Computed values

Formula; Space group; Case; Method; Remark; Result
CaAuZn2Ge; I4mm; -; optB88-vdW; -; N(E) within ~0.2 eV of EF 0.347 states/eV per atom
FrRbSe₄; C2/m; -; HSE; doubtful: it relaxed to a cell whose proportions differ from the given one's by over 8%; N(E) within ~0.4 eV of EF 0.346 states/eV per atom
Nb₂Co; I4/mcm; (110) biaxial strain, ε∥ = +3%, ε⊥ = 0; HSE; without LO-TO splitting; highest optical phonon frequency at Γ 270 1/cm
PdTeI₂; P2₁/m; -; r2SCAN+rVV10; doubtful: it includes the strain energy of another functional's geometry; formation energy -0.47 eV/atom
Na2HPS4; Cm; -; SevenNet-l3i5 (machine-learned potential); doubtful: it relaxed to a cell whose proportions differ from the given one's by over 8%; formation energy -0.67 eV/atom
InGa₃Te₂Se₂; R3m; -; rVV10; -; "G_Hill 15.62 GPa; aggregate Young's modulus Y (VRH) 39.52 GPa; elastic constant C11 66.57 GPa; elastic constant C12 19.67 GPa; elastic constant C13 13.98 GPa; elastic constant C33 36.31 GPa"
Ag₄Ge₂S₄TeSe; Cm; -; PET-OMat-S (machine-learned potential); -; B0 47 GPa
NbRh3Ga2; P4/mmm; -; HSE03; -; volume per atom 14.1 Å³/atom